Computed values

r2SCAN+rVV10 gives Rb3CdInCl6 (#167) a density of 3.46 g cm⁻³, a signed distance to the hull of all other phases (positive above) of 20 meV per atom and an E_coh of 3.15 eV/atom. r²SCAN gives lithium strontium vanadate (LiSrVO4) (#159) a density of 3.65 g cm⁻³, a signed distance to the hull of all other phases (positive above) of 16 meV per atom and an E_coh of 5.66 eV/atom. r²SCAN predicts that CaMn2Cu3P3 (Amm2) has a volume of 14.8 A^3/atom. r2SCAN+rVV10 gives bismuth oxysulfide (Bi2O2S) (#38) a density of 8.46 g cm⁻³, a signed distance to the hull of all other phases (positive above) of 57 meV per atom and an E_coh of 3.83 eV/atom. r2SCAN+rVV10 gives LiSn3SbTe5 (R3m) a magnetic moment of 0.00 μB per atom. r²SCAN gives KPb2O4 (#10) a magnetic moment of 0.00 μB per atom. r²SCAN gives Ba2Cu8S7 (#119) a density of 5.52 g cm⁻³, a signed distance to the hull of all other phases (positive above) of 37 meV per atom, an E_coh of 4.04 eV/atom and a Fermi-level density of states of 0.38 per eV per atom. HSE gives PbYCuS3 (Cmcm) a magnetic moment of 0.00 μB per atom.